Simulation summary

We ran PET-OMat-S (machine-learned potential) on scandium substituting for indium in wolframite indium tantalate (P2/c) (substitution level 1/4) and found that its substitution energy is -5.0 eV.
When B substituting for N in CaNiCN (P4/nmm) (1 in 8) is calculated with DFT (PBEsol), the substitution energy is 3.4 eV.
When manganese substituting for nickel (6-fold site) in ordered Ba0.5Ca0.5Ni2Ge (P-6m2) (substitution level 1/16) is calculated with DFT (PBEsol), the substitution energy is 0.9 eV.
When silicon substituting for boron in Al6BAs7 (R3m) (substitution level 1/4) is calculated with DFT (PBEsol), the substitution energy is -1.3 eV.
We ran r2SCAN meta-GGA on rhodium substituting for niobium in A15 Nb3Ir (substitution level 1/24) and found that its substitution energy is 0.2 eV.
We ran r2SCAN meta-GGA on phosphorus substituting for oxygen in CaScAsO (Pmma) (substitution level 1/8) and found that its substitution energy is 6.9 eV.
We ran r2SCAN+rVV10 on zirconium substituting for tantalum (site 1 of 2) in MnTa2S4Se2 (P3m1) (substitution level 1/8) (remark: not the ground state) and found that its substitution energy is -0.8 eV.
We ran r2SCAN+D3(BJ)-ATM on arsenic substituting for boron in copper(I) tetracyanoborate (P-43m) (substitution level 1/4) and found that its substitution energy is 4.2 eV.
When niobium substituting for titanium (next to 2 As, 3 Ga and 10 Ti) in Ti10Ga3As3 (P-62m) (substitution level 1/20) is calculated with r2SCAN+rVV10, the substitution energy is 0.4 eV.
We ran r2SCAN+rVV10 on carbon substituting for nitrogen (site 6 of 6) in Sc3GaAl2N6 (P3m1) (substitution level 1/18) (remark: doubtful: it includes the strain energy of another functional's geometry) and found that its substitution energy is 3.9 eV.
We ran DFT (PBEsol) on La substituting for Sc in Mg2ScZn (I4/mmm) (1 in 10) and found that its substitution energy is 0.2 eV.
We ran DFT-LDA on indium substituting for silicon in Y4SiPTe2 (P2/m) (substitution level 1/4) (remark: doubtful: it includes the strain energy of another functional's geometry) and found that its substitution energy is 1.4 eV.
When hafnium substituting for strontium (14-fold site) in Sr5Al6 (P-6m2) (substitution level 1/20) is calculated with r2SCAN meta-GGA, the substitution energy is 0.8 eV.
When sulfur substituting for oxygen (1-fold site) in silver(I) arsenate (R3c) (substitution level 1/16) is calculated with r2SCAN+rVV10, the substitution energy is 1.1 eV.
We ran MACE-MPA-0 (machine-learned potential) on germanium substituting for aluminum in BiRu2AlO6 (R3) (substitution level 1/4) and found that its substitution energy is 3.6 eV.
When nickel substituting for manganese in MnRh2Al (Fm-3m) (substitution level 1/8) is calculated with AM05 (remark: doubtful: it includes the strain energy of another functional's geometry), the substitution energy is 0.5 eV.